DFT results

Formula; Space group; System; Theory; Remark; Result
boron monoselenide (BSe); R-3m; -2% biaxial strain in the (0001) plane; r2SCAN+D3(BJ); doubtful: two programs disagree under rev-vdW-DF2; "lattice parameter c 21.33 Å; out-of-plane strain normal to (0001) 0.789 %"
FeIr3; P4/mmm; +3.6% biaxial strain in the (110) plane; HSE; -; magnetization M 0.00 Bohr magnetons per atom